DFT results

hydroxylated rutile SnO2(110), with 4.7 terminal OH and 4.7 bridging OH per nm², ordered monolayer of the aminosilane C12H29NSi (O-H* + R-SiMe2(NMe2) → O-SiMe2R* + HNMe2, R = octyl), 2.33 molecules per nm², 1 per cell by optB88-vdW on rev-vdW-DF2 geometries (remark: not checked against measurements; sensitive to the slab's thickness) => reaction energy per molecule relative to the uncoated surface and gas-phase molecules (negative = favorable) -1.51 eV
bare NiAl(110) surface, ordered monolayer of the carboxylic acid C12H22O2 (R-COOH → RCOO* + ½ H2, R = undec-10-enyl), 3.46 molecules per nm², 2 per cell by BEEF-vdW on rev-vdW-DF2 geometries (remark: not checked against measurements) => reaction energy per molecule relative to the uncoated surface and gas-phase molecules (negative = favorable) -2.05 eV, bare-surface work function Φ_0 4.89 eV